(101) face of alpha-cristobalite SiO2 carrying 4.9 hydroxyls per square nanometre as single silanols, surface O atom (bonded to H and Si, and to Ti of the adsorbate; level with the adsorbate-free surface's top heavy atom) beside intact adsorbed TiI4, coverage 0.61 per nm²; r²SCAN+rVV10; length of the O–H bond 0.97 angstrom; length of the O–Si bond 1.66 angstrom; bond length between surface O and adsorbate Ti 2.26 angstrom
amorphous HfO2 with 6.7 OH per nm², O atom (bonded to H and C; donating an H bond to O) of intact adsorbed tBuCOOH, coverage 0.84 per nm²; r²SCAN+rVV10 (remark: one small patch, and a learned potential made the glass; at best metastable, as a reacted form is lower); length of the O–H bond 1.04 angstrom; length of the O–C bond 1.30 angstrom; r(H···O) as hydrogen-bond donor 1.51 angstrom; vertical distance above the highest heavy atom of the adsorbate-free surface -0.9 angstrom